First-principles data

zinc blende AlN with Li on 8.33% of the cation sites and P on 8.33% of the cation sites, stress-free, one quasi-random Al40Li4P4N48 cell; r2SCAN+rVV10; volume per cation site: 20.55 Å³